Task: estimate the r²SCAN+rVV10 result for the reaction SiH2(g) + Cl* → SiH2Cl* (insertion in a surface bond) at a surface Si atom that is rebonded to a step on stepped Si(001)-2x1:Cl surface, SB steps, rebonded edge structure (4.73 nm² slab cell).
Answer: Si-Si distance at the transition state (a bond that the reaction forms) 2.96 Å, Si-Cl distance at the transition state (a bond that the reaction forms) 2.37 Å, Si-Cl distance at the transition state (a bond that the reaction breaks) 2.24 Å and lower bound on the transition state's imaginary frequency 144 cm-1